Simulation summary

C26H26Br2N2Se3 (P-1) was studied in HSE06+D3(BJ) (remark: doubtful: the cell isn't fully relaxed), where its volume equals 10.9 Å³ per atom.
Within SevenNet-l3i5 (machine-learned potential), USb (Pm-3m) is found to have an energy of formation of -0.20 eV per atom. Measurements on USb (Fm-3m) find a formation enthalpy of -138.5 kJ/mol (298.15 K, direct reaction calorimetry).
CoGeNb (Pnma) was studied in PET-MAD-S 1.6 (machine-learned potential), where its volume equals 14.0 Å³ per atom.
Co8Nb2TaTi (P3m1) was studied in MACE-MPA-0 (machine-learned potential), where its energy of formation equals -0.22 eV per atom.
Within CHGNet 0.3.0 (machine-learned potential), wolframite-type indium vanadate (P2/c) ((100) biaxial strain, ε = -1%) is found to have an energy relative to the unstrained cell of 1.183 meV/atom and a mean in-plane stress, positive in tension of -1.653 GPa.
Within DFT-r2SCAN, CdSZr3 (Cmcm) is found to have an elastic Debye temperature of 308.6 K.
NSc3 (R-3c) was studied in DFT-HSE06, where its density of states within about 0.2 eV of the Fermi level equals 0.572 states/eV per atom.
Within DFT-r2SCAN, CrS2 (Fd-3m) (remark: doubtful: it includes the strain energy of another functional's geometry) is found to have an energy relative to the octahedral (1T) structure of 21.76 meV/atom.
Within PET-OMat-S (machine-learned potential), Ge4PbSn7 (P3m1) is found to have a bulk modulus of 38 GPa.
Within DFT-PBEsol, La4PtS2Se (Imma) (Imma ordered phase, 46% dissimilar pairs) is found to have an energy of formation of -1.85 eV per atom.
Within DFT-HSE06, In2Ge2O7 (Fd-3m) is found to have a calculated smallest direct gap of 3.105 eV. Measurements on In2Ge2O7 (C2/m) find a band gap of 4.43 eV.
ordered Hf0.75Ti0.25RhGe (Pm) was studied in DFT-HSE06, where its calculated band gap equals 0.00 eV.
Within MS2, GeHfTa (I4/mmm) is found to have a density of states within about 0.2 eV of the Fermi level of 0.449 states/eV per atom.
Within DFT-PBEsol, manganese hexafluorotitanate (Fm-3m) is found to have a shear modulus (Hill average) of 30.30 GPa, a Young's modulus (Hill average) of 80.95 GPa, an elastic constant C11 of 184.3 GPa, an elastic constant C12 of 31.30 GPa, an elastic constant C44 of 14.42 GPa and a largest spin moment on one atom of 4.518 μB.
Within MACE-MPA-0 (machine-learned potential), Mg6O8Pb (Fm-3m) is found to have a shear modulus (Hill average) of 75.67 GPa, a Young's modulus (Hill average) of 187.5 GPa, an elastic constant C11 of 186.8 GPa, an elastic constant C12 of 86.20 GPa, an elastic constant C44 of 99.49 GPa and a Poisson's ratio (Hill average) of 0.239.
Within PBEsol+DMFT, C4HfNbTaW (Cm) is found to have a largest lasting moment of a d shell in the paramagnet of 0.000 μB, a largest instantaneous moment of a d shell of 1.657 μB and a mass enhancement of the quasiparticles of 1.016.
Within PBEsol+DMFT, Co3Cr (P6_3/mmc) is found to have a largest lasting moment of a d shell in the paramagnet of 0.246 μB, a largest instantaneous moment of a d shell of 2.044 μB and a mass enhancement of the quasiparticles of 1.526.
Within DFT-r2SCAN, zirconium germanate (I4_1/amd) is found to have a shear modulus (Hill average) of 89.30 GPa, a Young's modulus (Hill average) of 235.0 GPa, an elastic constant C11 of 371.1 GPa, an elastic constant C12 of 81.90 GPa and an elastic constant C13 of 147.2 GPa.
CP4Si2 (Aea2) ([010], [100] shear strain component = +5.4%) was studied in DFT-HSE06, where its calculated band gap equals 0.53 eV.
C9H8INO2S (P-1) (at 3 GPa) was studied in PET-MAD-S 1.6+D3(BJ) (machine-learned potential), where its lowest optical phonon at the zone centre (negative if imaginary) equals 54.32 cm⁻¹.
Within DFT-r2SCAN, As3BGa4N2 (R3m) is found to have an energy of formation of 0.19 eV per atom.
Within PET-OMat-S (machine-learned potential), TaMoCo5Ni (P4/mmm) is found to have a lowest optical phonon at the zone centre (negative if imaginary) of 131.2 cm⁻¹.
Within DFT-HSE06, hexagonal lanthanum oxide (P-3m1) ([0001], [1-100] shear strain component = +1.2%) is found to have a mean electron mass of 1.00 electron masses.
MnNi6Ga (P-6m2) was studied in MACE-MPA-0 (machine-learned potential), where its volume equals 11.4 Å³ per atom.